{"formula": "Ag3PTe4", "sg": "Pmn21", "xc": "r2SCAN+rVV10", "total magnetic moment per atom [μB per atom]": 0.0}
{"formula": "B33 ZrNi", "sg": "Cmcm", "xc": "GGA-PBEsol", "total magnetic moment per atom [μB per atom]": 0.0}
{"formula": "Ba4PtBi2", "sg": "I-42d, tetragonal", "xc": "r2SCAN+rVV10", "total magnetic moment per atom [μB per atom]": 0.0}
{"formula": "Na3GaP2", "sg": "Ibam, orthorhombic", "xc": "r2SCAN+rVV10", "total magnetic moment per atom [μB per atom]": 0.0}
{"formula": "Li3Ti4PdPt3In3Sn", "sg": "R3m, rhombohedral", "xc": "r2SCAN+rVV10", "total magnetic moment per atom [μB per atom]": 0.0}
{"formula": "cubic perovskite SrGeO3", "xc": "HSE", "total magnetic moment per atom [μB per atom]": 0.0}
{"formula": "CsPuO4", "sg": "P21/c", "xc": "r²SCAN", "total magnetic moment per atom [μB per atom]": 0.0}
{"formula": "Rb6Ag3O2", "sg": "P-3m1, trigonal", "xc": "rev-vdW-DF2", "total magnetic moment per atom [μB per atom]": 0.0}